First-principles data

At the rev-vdW-DF2//r2SCAN+rVV10 level, the reaction O-[C3H9Si]* + GaCl3 → O-GaCl2* + [C3H9Si]Cl at a full inhibitor layer of (dimethylamino)trimethylsilane (bound by SiMe3(NMe2) + H* → SiC3H9* + C2H7N; 2.5 per nm²), less one molecule per cell, on amorphous HfO₂ with 6.7 OH/nm² (1.19 nm² cell) (remark: not checked against measurements; one patch of a glass that a learned potential made) shows a transition-state energy (relative to the separated reactants) of 0.49 eV, a reaction energy (from the separated reactants to the adsorbed products) of -0.35 eV and a reaction energy (from the separated reactants to the separated products) of 0.16 eV.

According to optB88-vdW//r2SCAN+rVV10, the reaction Mo(MeCp)(CO)2(NO) → O* + C8H7MoNO2* (Mo(MeCp)(CO)2(NO) = dicarbonyl(methylcyclopentadienyl)(nitrosyl)molybdenum) at a full inhibitor layer of aniline (bound by aniline → C6H6N* + ½ H2; 4.5 per nm²) on bare TiN(100) (1.78 nm² cell) (remark: not checked against measurements; from a constrained structure, not a true saddle; its electronic state is in doubt) has an activation barrier (from the adsorbed state) of 3.64 eV.